We ran GGA-PBEsol on rhombohedral W4HfCN4 [R3m] (on the lattice of Ti4HfCN4) and found that its calculated bandgap is 0.00 eV. When monoclinic NbPtTe4 [P2/m] (at 1.5 GPa) is calculated with r2SCAN+D3(BJ), the average volume per atom is 26.1 Å³/atom. We ran Stillinger-Weber (force field) on trigonal ordered Cd0.5Hg0.5Te [P3m1] and found that its minimum optical phonon frequency ω_min at the Γ point (imaginary modes negative) is 45.36 cm-1. When rutile VO2 [P42/mnm] (+2.25% shear strain between [001] and [110]) is calculated with GGA-PBE, the average nearest-neighbor distance is 1.919 angstrom, the smallest first-neighbour distance of vanadium is 1.913 angstrom and the longest V bond length in the first coordination shell is 1.946 angstrom. When trigonal NbMoSe2S2 [P3m1] (P3m1 order with 10% unlike pairs) is calculated with PBE+D3(BJ), the average volume per atom is 19.2 Å³/atom. We ran PBE+D3(BJ) on Sn2Re2S7Se [P3m1] and found that its ΔE_f is -0.25 eV per atom. When orthorhombic ScPb2NbO6 [Pmm2] is calculated with GGA-PBEsol (remark: doubtful), the effective mass of electrons is 0.91 m0. When trigonal HfSSe [P3m1] (+1.5% uniaxial strain along [1-100]) is calculated with HSE06@PBE, the calculated bandgap is 1.35 eV. When cubic CuTe [Fm-3m] is calculated with r2SCAN+D3(BJ), the density ρ is 7.982 g/cm^3, the average nearest-neighbor distance is 2.709 angstrom, the a is 5.418 angstrom and the shortest Cu nearest-neighbor distance is 2.709 angstrom. In experiments on CuTe (orthorhombic, Pmmn), the density is 7.09 g/cm³ (298 K). When orthorhombic FeGeSi [Cmmm] (-3% biaxial strain in the (001) plane, other dimensions held) is calculated with GGA-PBEsol, the DOS within ~0.4 eV of E_F is 0.480 states/eV per atom, the spin polarization around the Fermi energy is -28.63 %, the maximum local spin moment is 1.001 μ_B and the mean in-plane stress (negative in compression) is -15.37 GPa. We ran revPBE+D3(BJ) on hexagonal NaGaSe2 [P-6m2] (remark: doubtful: the cell isn't fully relaxed) and found that its average volume per atom is 26.2 Å³/atom. When orthorhombic Na2KS3 [Amm2] (+2.25% uniaxial strain along [100]) is calculated with HSE06@PBE, the calculated minimum direct energy gap is 2.655 eV. We ran GGA-PBE on monoclinic FeCo2NiB4 [Pm] (at 16 GPa) and found that its a is 3.879 angstrom, its cell parameter along the b axis is 3.008 angstrom, its c-axis length is 5.107 angstrom, its density ρ is 7.682 g/cm^3, its average nearest-neighbor distance is 1.935 angstrom and its smallest first-neighbour distance of iron is 2.058 angstrom. We ran HSE on In3Ga2P2As3 [R3m] and found that its calculated bandgap is 0.66 eV. When NbZrO4 [P-4m2] (-1.2% biaxial strain in the (001) plane) is calculated with r²SCAN, the DOS within ~0.2 eV of E_F is 0.645 states/eV per atom. We ran GGA-PBE on wurtzite MgTe [P63mc] and found that its calculated minimum direct energy gap is 2.512 eV. Measurements on MgTe (P63mc) find a band gap of 3.49 eV (β, wurtzite, direct).